* MoZr₄Ge₃ (space group No. 140): BEEF-vdW formation energy -0.7 eV/atom